Formula, Symmetry, System, Theory, Remark, Result
NbO2I, Ama2, -, r2SCAN+rVV10, -, net magnetic moment μ 0.00 μ_B/atom
Ba4In8Ge15, R3, -, r2SCAN+rVV10, -, net magnetic moment μ 0.00 μ_B/atom
Cs2Hg2ZnSnSb4, P3m1, -, r2SCAN, -, "Λ50 at 300 K (phonon BTE, r2SCAN) 6.3 nm; 4ph scattering rate Γ_4ph normalised by the total rate for heat-carrying modes at 300 K (BTE with r2SCAN force constants) 21.3 %"
Mg3Cd5Sb8, P1, temperature: 300, "derived from AMSET without the carriers' screening of phonons (r2SCAN's bands fitted to HSE06's, with spin-orbit coupling), and from the phonons' Boltzmann equation (r2SCAN+rVV10)", -, "ZT_max (p-type, T = 900 K, κph scaled from 300 K) 1.54"
BaZn2As2, Pnma, "wavelength: 850, thickness: 1500, diameter: 30, bias: 3, gap: HSE06, bands: hse06", "a photodiode's simulation (drift-diffusion, with HSE06's gap and carriers and r2SCAN's spectrum)", -, bandwidth (BW) as a photodiode 5.81 GHz; quantum efficiency under 850 nm illumination 99 %; η × f_3dB 5.74 GHz; saturation photocurrent per unit area 829.3 A/cm²
Ta4CN3 (310), Pm-3m, -, r2SCAN, perhaps lowered by a distortion, γ_surf 1.65 J m⁻²
KBaBiUO7 (013), Imma, -, r2SCAN, may be polar, γ_surf 0.89 J m⁻²
MgAgAl (101), Cmcm, -, r2SCAN, -, vacuum work function 4.19 eV
ZnAlON, I212121, -, r2SCANh, -, volume 11.0 A^3/atom
Ti6Sn2O, P-3m1, -, r2SCAN, -, formation energy from the elements -0.94 eV/atom
Mg3MoN4, P-43m, temperature: 300, HSE06, -, largest eigenvalue of the κl tensor at 300 K (HSE06 + BTE) 46.44 W/(m K); isotropic average of κl at 300 K in the absence of isotopic disorder (HSE06 Boltzmann transport calculation) 50.99 W/(m K); 4ph share of the total scattering rate of heat-carrying phonons at 300 K (HSE06 phonon BTE) 2.1 %; cutoff MFP giving half of the total lattice thermal conductivity at 300 K by the BTE with the HSE06 hybrid functional 117.4 nm; lattice contribution to the a-axis thermal conductivity at 300 K (HSE06 + BTE) 46.44 W/(m K); HSE06 phonon thermal conductivity in the b direction at 300 K from Boltzmann transport theory 46.44 W/(m K)
Hg2TaNbS4, Pm, gap: HSE06, "r2SCAN+rVV10, with independent particles", -, "layer thickness d (OD = 3, λ = 193 nm) 52 nm; Re(ñ) of the film at 193 nm 2.02; Im(ñ) of the film at 193 nm 2.04"
mitrofanovite Pt3Te4 (0001), R-3m, -, r2SCAN+rVV10, -, γ_surf 0.32 J m⁻²
K2HfTe2Cl, P-3m1, -, r2SCAN+rVV10, -, "ωp,min over all directions 0.14 eV; largest plasma energy ħω_p along any direction 3.29 eV; plasma frequency along the a axis 3.29 eV; unscreened plasma frequency along b 3.29 eV; plasma frequency along the c axis 0.14 eV; root mean square Fermi velocity 4.95 10⁵ m/s"
MnGa2S4, I-4, -, Boltzmann equation in the hybrid HSE06, without scattering by spins, "κL,max/κL,min at 300 K (HSE06, BTE) 1.44; κL along the lowest-κ direction at 300 K (HSE06, BTE) 10.26 W/(m K); HSE06 lattice thermal conductivity κ_lat at 300 K, averaged over x, y and z 11.76 W/(m K)"
Nb2Ru4CdSn, I41/amd, -, HSE06, -, computed minimum direct band gap 0.10 eV